Computed values

compound; space group; case; theory; remark; result; experiment
trigonal VSnPtSe₆; P3m1, trigonal; -; LDA; -; "density of states within about 0.2 eV of the Fermi level 0.381 states/eV per atom; spin polarisation near the Fermi level 70.05 %; largest spin moment on one atom 1.314 μB"; -
FeGa₂S₄; -; 2D sheet, strained +0.75% along both in-plane axes; PBEsol; -; "density of states within about 0.2 eV of the Fermi level 0.591 states/eV per atom; spin polarisation near the Fermi level -46.40 %; largest spin moment on one atom 3.162 μB; energy relative to the unstrained cell 0.538 meV/atom; mean in-plane stress, positive in tension 1.097 N/m"; -
CsCl-type ZrIr; -; -; rVV10; doubtful; "density of states within about 0.2 eV of the Fermi level 1.078 states/eV per atom; mean Fermi velocity 4.849 10⁵ m/s"; -
tetragonal Sr₂HfMnO₆; P4/mmm, tetragonal; -3% uniaxial deformation along [001], cell otherwise fixed; PBEsol; "not the ground state; doubtful"; "density of states within about 0.2 eV of the Fermi level 0.197 states/eV per atom; spin polarisation near the Fermi level 95.87 %"; -
cubic As; Pm-3m, cubic; -; PBE; -; "density of states within about 0.2 eV of the Fermi level 0.438 states/eV per atom; mean Fermi velocity 15.76 10⁵ m/s; shear modulus (Hill average) 39.50 GPa; Young's modulus (Hill average) 101.8 GPa; elastic constant C11 182.7 GPa; elastic constant C12 29.12 GPa"; As (R-3m): Young's modulus 75.8 GPa
IrCu; P-6m2; -2.25% uniaxial strain along [1-100]; PBEsol; -; "density of states within about 0.2 eV of the Fermi level 1.154 states/eV per atom; mean Fermi velocity 3.113 10⁵ m/s; energy relative to the unstrained cell 7.168 meV/atom; uniaxial stress, positive in tension -8.134 GPa"; -
RuCoAl2; P4/mmm; -2.4% biaxial strain in the (001) plane; r²SCAN; -; "density of states within about 0.2 eV of the Fermi level 0.412 states/eV per atom; mean Fermi velocity 5.118 10⁵ m/s; energy relative to the unstrained cell 17.21 meV/atom; mean in-plane stress, positive in tension -9.200 GPa"; -
Mn2PtNi; Pmmm; +0.5% biaxial strain in the (001) plane; LDA; doubtful; "density of states within about 0.2 eV of the Fermi level 1.337 states/eV per atom; mean Fermi velocity 2.150 10⁵ m/s; energy relative to the unstrained cell 0.947 meV/atom; mean in-plane stress, positive in tension 2.894 GPa"; -
VPtSi; F-43m; on the lattice of VRuSi; PBEsol; -; "density of states within about 0.2 eV of the Fermi level 0.755 states/eV per atom; mean Fermi velocity 1.940 10⁵ m/s; spin polarisation near the Fermi level 86.36 %; shear modulus (Hill average) 52.58 GPa; Young's modulus (Hill average) 146.8 GPa; elastic constant C11 277.2 GPa"; -
tetragonal Fe₄Co₃Ni; I4/mmm, tetragonal; +2.4% equibiaxial strain in (100), other strain components zero; rVV10; -; "density of states within about 0.2 eV of the Fermi level 1.106 states/eV per atom; spin polarisation near the Fermi level -72.09 %; largest spin moment on one atom 2.787 μB"; -
cubic BaCd₄La; F-43m, cubic; [001] axis strained uniaxially by -1.5%; PBEsol; -; "density of states within about 0.2 eV of the Fermi level 0.681 states/eV per atom; energy relative to the unstrained cell 1.358 meV/atom; uniaxial stress, positive in tension -0.965 GPa"; -
trigonal MnSiSb₂; P3m1, trigonal; (0001) in-plane biaxial strain of -1.5%; PBE; -; "density of states within about 0.2 eV of the Fermi level 0.491 states/eV per atom; mean Fermi velocity 3.995 10⁵ m/s; spin polarisation near the Fermi level -43.73 %; largest spin moment on one atom 3.210 μB"; -
Co5AgNi4; P3m1; -; PBE; -; "density of states within about 0.2 eV of the Fermi level 1.011 states/eV per atom; spin polarisation near the Fermi level -68.67 %; largest spin moment on one atom 1.768 μB"; -
tetragonal Mn₂Ni; I4/mmm, tetragonal; -; PBE; not the ground state; "density of states within about 0.2 eV of the Fermi level 1.404 states/eV per atom; mean Fermi velocity 2.551 10⁵ m/s; spin polarisation near the Fermi level 25.51 %; largest spin moment on one atom 1.133 μB"; -
tetragonal InH₂F; P4/mmm, tetragonal; [001] axis strained uniaxially by +1.5%; r²SCAN; -; "density of states within about 0.2 eV of the Fermi level 0.058 states/eV per atom; energy relative to the unstrained cell 2.216 meV/atom; uniaxial stress, positive in tension 3.368 GPa"; -
hexagonal MoVS₄; P-6m2, hexagonal; (0001) in-plane biaxial strain of -0.5%; PBE+D3(BJ); -; "density of states within about 0.2 eV of the Fermi level 0.305 states/eV per atom; spin polarisation near the Fermi level -34.10 %; largest spin moment on one atom 0.665 μB"; -
monoclinic Mg₂CuGeO₄; Cm, monoclinic; [001] axis strained uniaxially by +0.75%; optB88-vdW; -; "density of states within about 0.2 eV of the Fermi level 0.310 states/eV per atom; energy relative to the unstrained cell 0.196 meV/atom; uniaxial stress, positive in tension 0.823 GPa"; -
CdPbBi2; P-4m2; -; PBEsol; doubtful; density of states within about 0.2 eV of the Fermi level 0.343 states/eV per atom; -
monoclinic Cu₂Tl₂SSe₃; C2, monoclinic; -; PBE+D3(BJ); doubtful; density of states within about 0.2 eV of the Fermi level 0.077 states/eV per atom; -
hexagonal TaNb₃N₄; P-6m2, hexagonal; [11-20] axis strained uniaxially by -0.8%; PBE; -; "density of states within about 0.2 eV of the Fermi level 0.195 states/eV per atom; energy relative to the unstrained cell 1.126 meV/atom; uniaxial stress, positive in tension -4.091 GPa"; -
tetragonal Pb₂NbSnO₆; I4/m, tetragonal; -; PBEsol; -; density of states within about 0.2 eV of the Fermi level 0.345 states/eV per atom; -
trigonal AuInSn; P3m1, trigonal; -; revPBE; -; "density of states within about 0.2 eV of the Fermi level 0.420 states/eV per atom; mean Fermi velocity 10.46 10⁵ m/s"; -
HfNb2TaSi4; Pmm2; -; PBE; -; density of states within about 0.2 eV of the Fermi level 0.455 states/eV per atom; -
tetragonal MoB; I4₁/amd, tetragonal; (001) in-plane biaxial strain of -1.6%; LDA; doubtful: the average over energy may be far from the value at the Fermi level itself, and can even change the other way; density of states within about 0.2 eV of the Fermi level 0.316 states/eV per atom; -